1. Pd3IrLa2Ge4 in P-4m2, #115, (1 0 2) surface: DFT (r2SCAN) surface energy γ 1.1 J/m2